Computed values

Q: What does rev-vdW-DF2 give for loss of one F atom from adsorbed SiClF to the surface, forming SiCl* and F*, on Si-terminated MoSi2(112) in the tetragonal phase (remark: the saddle has no imaginary mode on a rigid slab; the surface itself rearranges)?
A: The d(F–Si) at the transition state for the bond being cleaved is 1.72 Å, the q_ads(TS), net Bader charge is -0.36 e and the change in forward activation energy on including zero-point energy is -0.02 eV.

Task: estimate the rev-vdW-DF2 result for SiFI2(ads) → SiI2(ads) + F(ads) on Ni-terminated δ-Ni2Si(100) (axes b < a < c).
Answer: d(F–Si) at the transition state for the bond being cleaved 2.10 Å, modulus of the imaginary harmonic frequency of the transition structure on a rigid slab 229 1/cm, q_ads(TS), net Bader charge -0.38 e and change in forward activation energy on including zero-point energy -0.04 eV

Q: What does rev-vdW-DF2 give for the elementary step SiF(ads) + H(ads) → HF(ads) + Si(ads) on W(110) (remark: a lower path, on which other bonds change too, may exist)?
A: The d(F–Si) at the transition state for the bond being cleaved is 2.00 Å, the TS F···H distance (bond formation) is 1.16 Å, the modulus of the imaginary harmonic frequency of the transition structure on a rigid slab is 983 1/cm, the q_ads(TS), net Bader charge is -0.30 e and the change in forward activation energy on including zero-point energy is -0.10 eV.

Task: estimate the rev-vdW-DF2 result for SiF_ads + H_ads -> HF_ads + Si_ads on NiSi(111) (mixed Ni/Si-terminated).
Answer: d(F–Si) at the transition state for the bond being cleaved 2.04 Å, TS F···H distance (bond formation) 1.12 Å, modulus of the imaginary harmonic frequency of the transition structure on a rigid slab 719 1/cm, q_ads(TS), net Bader charge 0.03 e and change in forward activation energy on including zero-point energy -0.09 eV

Q: What does rev-vdW-DF2 give for cleavage of fluorine from surface-bound SiF2, with SiF and F both staying adsorbed, on Mo3Si(110) terminated by silicon?
A: The d(F–Si) at the transition state for the bond being cleaved is 1.85 Å, the modulus of the imaginary harmonic frequency of the transition structure on a rigid slab is 95 1/cm, the q_ads(TS), net Bader charge is -0.59 e and the change in forward activation energy on including zero-point energy is -0.02 eV.

Q: What does rev-vdW-DF2 give for dissociation of adsorbed SiF2 into adsorbed SiF and an adsorbed F atom on Si-terminated IrSi(011) (axes b < a < c)?
A: The d(F–Si) at the transition state for the bond being cleaved is 2.27 Å, the modulus of the imaginary harmonic frequency of the transition structure on a rigid slab is 92 1/cm, the q_ads(TS), net Bader charge is 0.19 e and the change in forward activation energy on including zero-point energy is -0.03 eV.

Task: estimate the rev-vdW-DF2 result for cleavage of fluorine from surface-bound SiFI2, with SiI2 and F both staying adsorbed, on NiSi2(111) terminated by silicon (remark: a reactant or product has no intact minimum).
Answer: d(F–Si) at the transition state for the bond being cleaved 1.84 Å, modulus of the imaginary harmonic frequency of the transition structure on a rigid slab 109 1/cm, q_ads(TS), net Bader charge -0.41 e and change in forward activation energy on including zero-point energy -0.04 eV

Q: What does rev-vdW-DF2 give for the decomposition of SiF2* to SiF* + F* over silicon-terminated C54 TiSi2(111) with additional preadsorbed silicon (17.6 atoms/nm²) (1.36 nm² cell) (remark: the layer has a lower arrangement that the search missed; the barrier may be far too high, as the path may not begin at the reactant's lowest pose; the surface itself rearranges; the layer rearranges into a lower form than its reference; the search may have missed a lower arrangement of the layer)?
A: The d(F–Si) at the transition state for the bond being cleaved is 2.03 Å, the modulus of the imaginary harmonic frequency of the transition structure on a rigid slab is 225 1/cm, the q_ads(TS), net Bader charge is -0.61 e and the change in forward activation energy on including zero-point energy is -0.04 eV.

Task: estimate the rev-vdW-DF2 result for the elementary step SiH2F* → SiH2* + F* at the Co/Si-terminated (100) surface of CoSi.
Answer: d(F–Si) at the transition state for the bond being cleaved 2.08 Å, modulus of the imaginary harmonic frequency of the transition structure on a rigid slab 163 1/cm, q_ads(TS), net Bader charge -0.37 e and change in forward activation energy on including zero-point energy -0.04 eV

Q: What does rev-vdW-DF2 give for SiF(ads) + H(ads) → HF(ads) + Si(ads) on Si-terminated TaSi2(10-12)?
A: The d(F–Si) at the transition state for the bond being cleaved is 2.04 Å, the TS F···H distance (bond formation) is 1.06 Å, the modulus of the imaginary harmonic frequency of the transition structure on a rigid slab is 244 1/cm, the q_ads(TS), net Bader charge is -0.24 e and the change in forward activation energy on including zero-point energy is -0.04 eV.